Formula, Case, Functional, Remark, Energy change on ligand uptake [eV]
amorphous SiO₂ presenting 1.4 free OH per nm², "reaction Si(acnac)2* + Hacnac(g) → Si(acnac)3* + H* (on O) (acnac = 4-iminopent-2-en-2-olate) at a top Si atom (originally bonded to 4 O), A = 1.45 nm² per surface cell", rev-vdW-DF2//r2SCAN+rVV10, "not checked against measurements; a state is an ion pair, not a neutral adsorbed molecule; a state may be metastable; another Si also takes a fifth neighbour, which the equation doesn't show; crowded by its periodic images; one patch of a glass that a learned potential made; the site is in a strained three-membered ring; the surface is metastable, as it has a lower form", -1.41